Calculated properties

Compound & Symmetry & Functional & Computed minimum vertical band gap [eV] & measured \\
\hline
rock-salt NaF & Fm-3m & GW (G0W0 from PBE) & 11.10 & band gap = 11.5 eV \\
tetragonal CdZnF$_4$ (cadmium zinc fluoride) & I4$_1$/amd & HSE06@PBE & 5.001 & - \\